Calculated properties

N2H4(ads) → NH2NH(ads) + H(ads) on Ru(0001) at an O precoverage of 5.9 nm⁻², in-plane cell area 1.02 nm² | RPBE//rev-vdW-DF2 (remark: any barrier to entering the layer is left out) | Ea,app (from the gas-phase reactant) 0.25 eV
F-terminated bixbyite In2O3(111) (3.4 F nm⁻²), ligand transfer F* + GaCl3 → Cl* + GaFCl2, which hands Cl to a top In atom (originally bonded to 3 O and 3 F), surface area of 1.78 nm² per cell | transition-state theory on ωB97M-V//r2SCAN+rVV10 (remark: r2SCAN+rVV10 missed its lab check on barriers; a higher saddle may lie on the way; the products lie above the transition state; the reagent may bind far more strongly at the surface's O) | log10 of the first-order rate constant in s⁻¹ for reaction of the adsorbed reactant at 150 °C -3.3 | log10 of the first-order rate constant in s⁻¹ for reaction of the adsorbed reactant at 250 °C -0.4 | log10 of the first-order rate constant in s⁻¹ for reaction of the adsorbed reactant at 350 °C 1.6
amorphous SiO2 with 4.1 OH per nm², reaction O-H* + BCl3 → O-BCl2* + HCl (first ligand exchange), 1.45 nm² cell | ωB97M-V//r2SCAN+rVV10 (remark: r2SCAN+rVV10 missed its lab check on barriers; one patch of a glass that a learned potential made) | reverse activation energy, taken as the largest rise from a minimum to a saddle point 0.44 eV
a-In–Ga–Zn–O with cation ratio In:Ga:Zn = 1:1:2, O atom (bonded to 1 In, 1 Ga and 2 Zn; 2.77 Å from the defect) at an O vacancy holding two H (charge 0; as two H on metals; the missing O was bonded to 1 Ga and 2 Zn; nearest metals Ga at 1.9 Å, Zn at 1.9 Å, Zn at 2.1 Å, Zn at 3.1 Å and Ga at 3.3 Å) | HSE06 on r2SCAN geometries (remark: such values missed their lab check; a learned potential made the glass) | C_Q(¹⁷O) -2.81 MHz
interstitial B in amorphous Ta50C25N25, largest interstitial voids as initial sites, relaxed, arithmetic mean over sites | PBEsol on r2SCAN geometries (remark: not checked against measurements; a learned potential made the glass) | E_sol (ref. bulk B) -0.27 eV
amorphous In-Ga-Zn oxide (In:Ga:Zn = 2:1:3), O atom (bonded to 1 In and 3 Zn; 2.72 Å from the defect) at an O vacancy holding two H (charge +2; as one H on metal and a hydroxyl; the missing O was bonded to 4 In; nearest metals In at 2.2 Å, In at 2.2 Å, In at 2.5 Å, Zn at 3.0 Å and In at 3.1 Å) | r²SCAN (remark: such values missed their lab check; a learned potential made the glass; includes a lasting rearrangement of the glass) | C_Q(¹⁷O) -1.91 MHz | asymmetry parameter η of the electric field gradient tensor 0.53
scandium and tungsten co-doped o-HfO2 (Pbcn), dopant contents 6.25% Sc and 3.12% W of cation sites, zero stress, one Hf29Sc2WO64 special quasirandom structure (SQS) | LDA (remark: not checked against measurements) | energy difference from the polar Pca2_1 phase, E − E(Pca2_1) 110.5 meV per formula unit
amorphous In-Zn-O with In:Zn = 1:3, 16 O atoms (those within 4 Å of the defect) at an O vacancy with one H 3.2 Å away (charge -1; as H on metal; the missing O was bonded to 4 Zn; the metals nearest to the vacant site are Zn at 1.5 Å, Zn at 1.6 Å, Zn at 2.0 Å, Zn at 2.7 Å and Zn at 3.2 Å) | r²SCAN (remark: not checked against measurements; a learned potential made the glass; it may ionize in a larger cell; metals trap two of the electrons, and in HSE06 such forms are almost never as stable as charge +1; without the cell's charged background, about 0.2 eV higher per unit of positive charge) | mean O 1s binding energy shift in the initial-state approximation, relative to the same atoms without the defect -0.14 eV